* AgCuIn4 in I422, (100) surface, 13.7 Å film: r²SCAN (remark: doubtful: it includes the strain energy of another functional's geometry) surface energy σ 0.6 J m⁻²
* ordered ScGa₀.₅Al₀.₅O₃ in R3, Sc-site Pb (site 1 of 2), 1 out of 8: r²SCAN (remark: doubtful: it includes the strain energy of another functional's geometry) substitutional energy 8.0 eV
* PdNiGeSi in P21, (001) surface, 5.6 Å film: PBEsol surface energy σ 1.1 J m⁻²
* K3MgCd2F9 in P-3m1: PBEsol E_f -2.7 eV atom⁻¹